Q: What does rev-vdW-DF2//r2SCAN+rVV10 give for the reaction Br* + H* → HBr(g) (recombinative desorption) at the two atoms of the upper terrace's last dimer (Ge-Br and Ge-H) on otherwise H-saturated Si(001)(2×1) containing rebonded SB steps (surface cell area 4.73 nm²) (remark: not checked against measurements)?
A: The E_rxn to fully separated products is 2.02 eV, the ΔE(ads. products), pre-desorption reaction energy is 1.72 eV and the energy needed to release the adsorbed product into the gas phase is 0.31 eV.

Q: What does ωB97X-D3(BJ) give for gaseous SnMe3(NEt2)⁻ (doublet, anion of: (diethylamido)trimethyltin) (remark: the ion is at best metastable)?
A: The highest spin population of a single coordinated methyl group from Hirshfeld analysis is 0.22 and the Hirshfeld spin population of the diethylamido group is 0.28.

Q: What does PBE0-D3(BJ)/SMD//B3LYP-D4 give for the SiH(SiH₃)₂–Br + HF reaction in water (Si–Br cleavage, cluster model of Si following a halogen etch) (adduct-free direct pathway, 1 M etchant, 3 added explicit waters) (remark: this method missed its lab check; in ωB97M-V/SMD it lies below a neighboring minimum, so is no barrier from that side)?
A: The free energy of activation for Si–F bond formation with Si–Br bond cleavage and 2 hydrogen transfers at 25 °C, measured from the isolated reactants is 30.9 kJ mol⁻¹.

Task: estimate the r2SCAN-D4//PBE0-D3(BJ) result for the gas-phase reaction Rh(C5Me5)(CO)2 + NH3 → Rh(NH2)(CO)2 + C5Me5H (remark: not checked against measurements).
Answer: 298 K reaction enthalpy 179.0 kJ mol⁻¹

Q: What does hybrid DFT (HSE06) give for Si on Al's site next to a vacancy of Al in α-Al2O3 in R-3c (charge +1, spin 3/2, about C3 symmetry, nucleus: Si with 6 O at 1.77 to 1.87 Å, part of the defect, 3.8 Å from the atom with the most spin) (remark: the ground state is unsure; the isotropic part lacks core polarization)?
A: The smallest-magnitude principal value of the ²⁹Si hyperfine tensor is 0.30 MHz, the ²⁹Si hyperfine parameter A2 (principal values ordered by magnitude) is 0.78 MHz and the ²⁹Si principal hyperfine coupling constant of largest magnitude is 0.78 MHz.

Q: What does RPBE//rev-vdW-DF2 give for HCl adsorbed on Si-terminated ZrSi2(021) (axes c < a < b) (remark: the same calculation in rev-vdW-DF2 missed its lab check; some starts fell apart, so it may be short-lived)?
A: The ΔE_ads (negative for stable adsorption) is 0.18 eV.

Task: estimate the r2SCAN+rVV10//rev-vdW-DF2 result for the reaction IrF6* → IrF5* + F* on Ir(211) (remark: the same calculation in rev-vdW-DF2 missed its lab check; the top lies below the separated reactants or products).
Answer: forward barrier Ea,fwd, referenced to the adsorbed reactant -0.03 eV and apparent activation energy relative to the gas-phase reactant -3.50 eV

Q: What does DFT (r2SCAN) give for a V_{B} center in zincblende boron nitride (in the q = -3 charge state) (remark: such values missed their lab check, which had only other elements)?
A: The B 1s binding-energy shift from the defect-free crystal in the initial-state approximation (average of 12 atoms 2.5 Å from the defect center) is -2.32 eV.